Simulation summary

Formula	Symmetry	Functional	Result
LiCaCl3	R3c, #161	rev-vdW-DF2	single-crystal elastic constant C33 38.93 GPa; single-crystal elastic constant C44 14.88 GPa; VRH Poisson's ratio 0.290; isotropic aggregate VP 4.549 km s⁻¹; aggregate shear-wave velocity VS 2.475 km s⁻¹; ΘD (elastic) 288.3 K
AgNa2LaI6	R3, #146	PBEsol	single-crystal elastic constant C33 29.14 GPa; single-crystal elastic constant C44 6.05 GPa; VRH Poisson's ratio 0.373; isotropic aggregate VP 2.380 km s⁻¹; aggregate shear-wave velocity VS 1.071 km s⁻¹; ΘD (elastic) 107.4 K
PdWP2	P63/mmc, #194	HSE06	single-crystal elastic constant C33 320.9 GPa; single-crystal elastic constant C44 105.5 GPa; VRH Poisson's ratio 0.315; isotropic aggregate VP 5.629 km s⁻¹; aggregate shear-wave velocity VS 2.925 km s⁻¹; ΘD (elastic) 396.2 K
LaFeCoP2	I-4m2, #119	PBEsol	single-crystal elastic constant C33 157.1 GPa; single-crystal elastic constant C44 84.08 GPa; VRH Poisson's ratio 0.249; isotropic aggregate VP 6.055 km s⁻¹; aggregate shear-wave velocity VS 3.500 km s⁻¹; ΘD (elastic) 465.7 K
K5AuI4	I4/mmm, #139	PBEsol	single-crystal elastic constant C33 29.82 GPa; single-crystal elastic constant C44 3.24 GPa; VRH Poisson's ratio 0.290; isotropic aggregate VP 2.376 km s⁻¹; aggregate shear-wave velocity VS 1.293 km s⁻¹; ΘD (elastic) 123.7 K
Cu2TeBr6	R-3, #148	rVV10	single-crystal elastic constant C33 25.91 GPa; single-crystal elastic constant C44 5.29 GPa; VRH Poisson's ratio 0.325
LaPt2Al2	I4/mmm, #139	PBEsol	single-crystal elastic constant C33 164.8 GPa; single-crystal elastic constant C44 37.25 GPa; free-carrier plasma energy averaged over all directions 5.730 eV; in-plane Drude plasma frequency 6.366 eV; orientation-averaged ρλ product 9.400 10⁻¹⁶ Ω m²; in-plane ρλ product 7.591 10⁻¹⁶ Ω m²
RhCuAl2	P63mc, #186	PBEsol	single-crystal elastic constant C33 217.5 GPa; single-crystal elastic constant C44 42.17 GPa; VRH Poisson's ratio 0.329; isotropic aggregate VP 5.906 km s⁻¹; aggregate shear-wave velocity VS 2.979 km s⁻¹; ΘD (elastic) 411.1 K
BaSnV2O8	P-3m1, #164	HISS+SOC	single-crystal elastic constant C33 99.70 GPa; single-crystal elastic constant C44 28.40 GPa; VRH Poisson's ratio 0.314; isotropic aggregate VP 5.380 km s⁻¹; aggregate shear-wave velocity VS 2.801 km s⁻¹; ΘD (elastic) 369.5 K
NaAgPtCl6	P312, #149	PBEsol	single-crystal elastic constant C33 21.78 GPa; single-crystal elastic constant C44 3.83 GPa; VRH Poisson's ratio 0.385; isotropic aggregate VP 2.538 km s⁻¹; aggregate shear-wave velocity VS 1.096 km s⁻¹; ΘD (elastic) 126.3 K
Y2PtN2	I4/mmm, #139	PBEsol	single-crystal elastic constant C33 408.8 GPa; single-crystal elastic constant C44 67.15 GPa; in-plane ρλ product 51.51 10⁻¹⁶ Ω m²; VRH Poisson's ratio 0.264; isotropic aggregate VP 5.671 km s⁻¹; aggregate shear-wave velocity VS 3.212 km s⁻¹
NaLiCdTiO4	I-4	PBEsol	single-crystal elastic constant C33 64.37 GPa; single-crystal elastic constant C44 40.31 GPa; highest Gamma-point phonon wavenumber of the calculated cell 723.4 cm⁻¹; VRH Poisson's ratio 0.341; isotropic aggregate VP 4.970 km s⁻¹; aggregate shear-wave velocity VS 2.440 km s⁻¹
SrCa2LaRh	P4/mmm, #123	PBEsol	single-crystal elastic constant C33 73.96 GPa; single-crystal elastic constant C44 16.89 GPa; free-carrier plasma energy averaged over all directions 2.840 eV; in-plane Drude plasma frequency 2.846 eV; c-axis Drude plasma frequency 2.828 eV; orientation-averaged ρλ product 22.15 10⁻¹⁶ Ω m²
ordered ZnIn1.5Ga0.5O4	R-3m, #166	PBEsol	single-crystal elastic constant C33 261.0 GPa; single-crystal elastic constant C44 59.53 GPa; VRH Poisson's ratio 0.319; isotropic aggregate VP 6.041 km s⁻¹; aggregate shear-wave velocity VS 3.117 km s⁻¹; ΘD (elastic) 452.5 K
TiNb2B6	R-3m	PBEsol	single-crystal elastic constant C33 483.4 GPa; single-crystal elastic constant C44 259.7 GPa; VRH Poisson's ratio 0.172; isotropic aggregate VP 9.972 km s⁻¹; aggregate shear-wave velocity VS 6.277 km s⁻¹; ΘD (elastic) 993.8 K
CoNiRu4	P4/mmm, #123	PBEsol	single-crystal elastic constant C33 435.5 GPa; single-crystal elastic constant C44 211.4 GPa; VRH Poisson's ratio 0.258; isotropic aggregate VP 6.787 km s⁻¹; aggregate shear-wave velocity VS 3.876 km s⁻¹; ΘD (elastic) 554.3 K